Simulation summary

When Ru(10-11) with adsorbed CCHCHCHCH(C)O is calculated with RPBE//rev-vdW-DF2 (remark: the same calculation in rev-vdW-DF2 missed its lab check), the formation energy (against CH4(g), H2O(g) and H2(g)) is 7.82 eV.